Task: estimate the PBEsol result for a (311) slab of calcium fluoride [Fm-3m] (4.9 Å film).
Answer: electron affinity 1.32 eV

Task: estimate the LAK result for a (001) slab of MgS2 [Pa-3] (12.1 Å film).
Answer: electron affinity 2.81 eV

Task: estimate the HISS result for the (11-20) surface of MgZrSe2 [P63/mmc] (9.3 Å film).
Answer: electron affinity 3.53 eV

Task: estimate the r2SCAN result for a (100) slab of Be2CaN2 [I4/mcm] (8.3 Å film).
Answer: electron affinity 2.68 eV

Q: What does mBEEF give for a (001) slab of ordered K0.5Li0.5CuCl2 [I222] (16.0 Å film) (remark: doubtful: the result may owe much to the strain of another method's geometry)?
A: The electron affinity is 2.78 eV.

Task: estimate the HSEsol result for the (010) surface of Mg3SeTe2 [Cc] (6.7 Å film).
Answer: electron affinity 3.06 eV

Task: estimate the r2SCAN result for a (010) slab of RhCs4O4 [C2/m] (13.2 Å film).
Answer: electron affinity 2.67 eV

Q: What does r2SCAN give for a (010) slab of ordered LaP0.2As0.8 [Immm] (6.1 Å film)?
A: The electron affinity is 3.37 eV.

Q: What does rev-vdW-DF2 give for a nanosheet of ordered In0.5Ga0.5S0.75Se0.25 [Cm] (2 layers) (remark: doubtful)?
A: The electron affinity is 4.92 eV.

Task: estimate the HSE06 result for a (110) slab of RhTiAs [F-43m] (4.1 Å film).
Answer: electron affinity 3.48 eV

Q: What does r2SCAN give for a (100) slab of lithium hexafluoroplatinate(IV) [P42/mnm] (7.0 Å film)?
A: The electron affinity is 8.13 eV.

Q: What does r2SCAN give for a sheet of In4S2Se3Te (remark: doubtful)?
A: The electron affinity is 5.55 eV.

Task: estimate the r2SCAN result for the (100) surface of Ba2TiSe4 [I4/mmm] (9.8 Å film).
Answer: electron affinity 4.02 eV

Task: estimate the PBEsol result for the (010) surface of HgSnS [P21/m] (9.9 Å film).
Answer: electron affinity 4.06 eV

Q: What does r2SCAN give for the (010) surface of Sc2S2Te [Immm] (5.1 Å film)?
A: The electron affinity is 3.86 eV.

Task: estimate the rev-vdW-DF2 result for a nanosheet of BiSc2SbTe6 [Pm] (2 layers) (remark: doubtful).
Answer: electron affinity 5.79 eV

Q: What does HSE06 give for a (11-20) slab of In5NAs3Sb [R3m] (6.3 Å film)?
A: The electron affinity is 4.22 eV.

Task: estimate the AM05 result for a (010) slab of Pb6S5Te [C2/m] (12.8 Å film).
Answer: electron affinity 3.19 eV

Task: estimate the TASK result for a (100) slab of AlBN2 [P-4m2] (12.6 Å film).
Answer: electron affinity 2.04 eV

Q: What does optB88-vdW give for a (11-20) slab of LaCsSTe [R3m] (8.9 Å film)?
A: The electron affinity is 2.22 eV.

Q: What does HSE06 give for a nanosheet of HfS2Cl2?
A: The electron affinity is 3.95 eV.

Q: What does HSEsol give for a (001) slab of ZrGd2O5 [Cmcm] (5.4 Å film)?
A: The electron affinity is 1.16 eV.

Task: estimate the PBEsol result for a (100) slab of calcium peroxide [Pna21] (7.0 Å film).
Answer: electron affinity 1.56 eV

Q: What does HSE06+D3 give for a nanosheet of ordered ZrS0.5Se1.5 [Pmn21] (4 layers) (remark: doubtful)?
A: The electron affinity is 5.04 eV.